| compound | space group | system | method | ²⁷Al quadrupolar coupling constant [MHz] | site spin magnetisation (Voronoi-cell integration) [electrons] |
|---|---|---|---|---|---|
| 2H-aluminum nitride | - | nearest-neighbor Be(Al)–Zr(Al) pair, charge +1, spin 1/2, about C1 symmetry, nucleus: Al with 4 N at 1.87 to 1.90 Å, 1.89 Å from the atom with the most spin, the lower in isotropic coupling's size of 2 such | DD-PBE0 on HSE06 geometries | 5.13 | -0.002 |
| α-Al2O3 | R-3c | F on O's site next to Zr on Al's site, charge -1, spin 1/2, about C1 symmetry, nucleus: Al with 1 F at 1.73 Å and 5 O at 1.88 to 1.98 Å, 3.1 Å from the atom with the most spin | PBEsol on HSE06 geometries | -7.10 | 0.040 |